{"formula": "LaIrZn", "sg": "P-6m2", "case": "(11-20) surface, 6.5 Å film", "xc": "HSE06 hybrid DFT", "calculated energy band gap [eV]": 0.00}
{"formula": "InAl2As3", "sg": "Cc", "case": "(010) surface, 6.2 Å film", "xc": "r²SCAN+D4", "calculated energy band gap [eV]": 0.82}
{"formula": "orthorhombic cesium silver bromide (CsAg2Br3)", "sg": "No. 63", "xc": "TPSS", "calculated energy band gap [eV]": 2.38}
{"formula": "tetragonal lead cadmium tin telluride (Pb2CdSnTe4)", "sg": "No. 99", "case": "(1 1 0) slab, 9.5 Å thick film", "xc": "HSE06 hybrid DFT", "calculated energy band gap [eV]": 0.54}